* AlAs, Si_Al–Te_As center, in the q = 0 charge state: r²SCAN (remark: such values missed their lab check, which had only other elements; one k-point can split like atoms by about 0.3 eV) initial-state Al 2p core-level binding-energy shift relative to the perfect crystal, averaged over 3 atoms 3.9 Å from the defect center 0.15 eV, initial-state Al 2p core-level binding-energy shift relative to the perfect crystal, averaged over 2 atoms 4.0 Å from the defect center 0.07 eV, initial-state Al 2p core-level binding-energy shift relative to the perfect crystal, averaged over 3 atoms 4.2 Å from the defect center -0.11 eV
* α-Al2O3 (space group R-3c), Ca_Al–N_O center, in the q = 0 charge state: r²SCAN (remark: such values missed their lab check, which had only other elements) Al 2p initial-state CLS (binding-energy scale, perfect-crystal reference) of one atom at a distance of 2.1 Å from the defect centre -0.17 eV, Al 2p initial-state CLS (binding-energy scale, perfect-crystal reference) of one atom at a distance of 2.3 Å from the defect centre -0.01 eV, Al 2p initial-state CLS (binding-energy scale, perfect-crystal reference) of one atom at a distance of 2.4 Å from the defect centre 0.01 eV, Al 2p initial-state CLS (binding-energy scale, perfect-crystal reference) of one atom at a distance of 3.6 Å from the defect centre 0.13 eV, Al 2p initial-state CLS (binding-energy scale, perfect-crystal reference) of one atom at a distance of 4.6 Å from the defect centre 0.66 eV
* AlN, Ge_Al–V_N center, in the q = -2 charge state: r²SCAN (remark: such values missed their lab check, which had only other elements) Al 2p BE(defective) − BE(pristine), initial state only, 2-atom mean for the lower-valued of 2 kinds of site at 2.7 Å from the defect centre -1.12 eV, Al 2p BE(defective) − BE(pristine), initial state only, single atom, higher-valued of 2 kinds of site at 2.7 Å from the defect centre -0.86 eV, Al 2p initial-state CLS (binding-energy scale, perfect-crystal reference) of one atom at a distance of 2.9 Å from the defect centre -1.04 eV, initial-state Al 2p ΔBE referenced to the defect-free host (1 atom, distance to defect center 3.1 Å, algebraic minimum over 2 nonequivalent sites at that distance) -1.19 eV, Al 2p BE(defective) − BE(pristine), initial state only, 2-atom mean for the higher-valued of 2 kinds of site at 3.1 Å from the defect centre -0.93 eV, Al 2p initial-state CLS (binding-energy scale, perfect-crystal reference) of one atom at a distance of 3.2 Å from the defect centre -1.17 eV